orthorhombic As2BaIr in Cmcm, #63 / HSE06 / electronic DOS in a window of about ±0.2 eV centered on the Fermi energy 0.297 states/eV per atom
tetragonal Al2LaPd5 in I4/mmm, #139 / r²SCAN / electronic DOS in a window of about ±0.2 eV centered on the Fermi energy 0.290 states/eV per atom
orthorhombic La2NiSn4(110) surface in Amm2, #38, 6.4 Å film / HSE12s / electronic DOS in a window of about ±0.2 eV centered on the Fermi energy 0.258 states/eV per atom
rhombohedral Se2Y3(10-11) surface in R-3c, #167, 11.3 Å film / r²SCAN / electronic DOS in a window of about ±0.2 eV centered on the Fermi energy 0.795 states/eV per atom
YMnPdSi2, (100) film, about 8 Å thick, with Cu for the outermost Mn / LDA / electronic DOS in a window of about ±0.2 eV centered on the Fermi energy 0.688 states/eV per atom / spin polarization near the Fermi level -2.47 % / largest on-site spin moment 2.369 μ_B
orthorhombic Ge3Pd2Sc2(110) surface in Cmcm, #63, 7.8 Å film / HSE06 / electronic DOS in a window of about ±0.2 eV centered on the Fermi energy 0.431 states/eV per atom
inverse Heusler Mn2CoGa in F-43m, (110) surface, 6.0 Å film / r²SCAN / electronic DOS in a window of about ±0.2 eV centered on the Fermi energy 0.500 states/eV per atom / spin polarization near the Fermi level -3.20 % / largest on-site spin moment 3.976 μ_B
orthorhombic Co5Ta(100) surface in Cmmm, #65, 7.1 Å film / PBEsol / electronic DOS in a window of about ±0.2 eV centered on the Fermi energy 1.347 states/eV per atom / spin polarization near the Fermi level -60.81 % / largest on-site spin moment 1.632 μ_B
HfRu2Ge in Fm-3m, (110) surface, 8.8 Å film / MS1 / electronic DOS in a window of about ±0.2 eV centered on the Fermi energy 0.455 states/eV per atom
orthorhombic Au2MnSn6(110) surface in Immm, #71, 11.1 Å film / HSE06 / electronic DOS in a window of about ±0.2 eV centered on the Fermi energy 0.367 states/eV per atom / spin polarization near the Fermi level -8.20 % / largest on-site spin moment 4.368 μ_B
rhombohedral Ni3Sn4 in R-3m, #166 / LDA / electronic DOS in a window of about ±0.2 eV centered on the Fermi energy 0.394 states/eV per atom
La8Al2Ge in C2/m, (100) surface, 8.8 Å film / HSEsol / electronic DOS in a window of about ±0.2 eV centered on the Fermi energy 0.785 states/eV per atom